Calculated properties

r²SCAN ΔSCF on r²SCAN+rVV10 geometries run on β-Si3N4(0001) with 6.0 F and 6.0 NH per nm², surface N atom (bonded to 2 Si, and to F of the adsorbate; 2.8 Å below the adsorbate-free surface's top heavy atom) beside reacted F2 (split into F (on N) and F (on Si)), coverage 0.67 per nm² (remark: its lab check passed, but had no case like this; other products may be lower; less sure, as electrons probably drifted into a level that the hole pulls down) finished: binding energy Eb of the nitrogen 1s level with respect to the vacuum level of the surface without adsorbates (calibrated to one measured line) = 404.73 eV, ΔEB(N 1s) relative to the substrate line = 2.02 eV, relaxation contribution to the N 1s chemical shift with respect to the substrate peak = -0.22 eV
HSE06 ΔSCF on r²SCAN+rVV10 geometries run on α-cristobalite SiO₂(101) with 4.9 Q³ silanols/nm², N atom (in C6H19N3OTa; bonded to 2 C and Ta; N-C 1.45 to 1.46 Å, N-Ta 2.00 Å) of the adsorbed product of the step O-Ta(NMe2)4* + H2O → O-Ta(NMe2)3(OH)* + HNMe2 (earlier: Ta(NMe2)5 binds at O-H and loses NMe2 as HNMe2), coverage 0.61 per nm² (remark: its lab check passed, but had no case like this; the product may have lower forms) finished: binding energy Eb of the nitrogen 1s level with respect to the vacuum level of the surface without adsorbates (calibrated to one measured line) = 403.66 eV
r²SCAN ΔSCF on r²SCAN+rVV10 geometries run on uncovered (111) face of rhodium, N atom (in C6H18N3Si; bonded to 2 C and Si) of reacted SiH(NMe2)3 (split into C6H18N3Si (on Rh) and H (on Rh)), coverage 1.01 per nm² (remark: its lab check passed, but had no case like this; other products may be lower; the hole is probably overscreened in this small cell) finished: N 1s core-electron binding energy (CEBE) from EF on a scale anchored to one measured line = 398.37 eV
HSE06 ΔSCF on r²SCAN+rVV10 geometries run on chlorine-passivated Si(100)-2×1 surface with a single Cl on every dimer atom, N atom (in C2H6N; bonded to 2 C, and to Si of the surface; N-C 1.46 Å, N-surface Si 1.71 Å) of reacted Sn(NMe2)4 (split into C4H12Cl2N2Sn (with Cl2 from the slab, with no bond to the surface) and 2 × C2H6N (on Si)), coverage 0.85 per nm² (remark: its lab check passed, but had no case like this; other products may be lower) finished: binding energy Eb of the nitrogen 1s level with respect to the vacuum level of the surface without adsorbates (calibrated to one measured line) = 403.37 eV